{"formula": "ZnAlAsTe", "sg": "Pmn2_1, orthorhombic", "case": "sulfur-for-arsenic substitution", "xc": "the study of a defect in HSE06 (with r²SCAN's lattice and size correction)", "sulfur donor binding energy below the conduction band edge with the HSE06 hybrid functional [eV]": 0.45, "HSE06 acceptor ionisation energy of the defect, measured from the top of the valence band [eV]": 1.62, "depth of the deepest CTL from the closest band edge (HSE06 hybrid functional) [eV]": 0.45}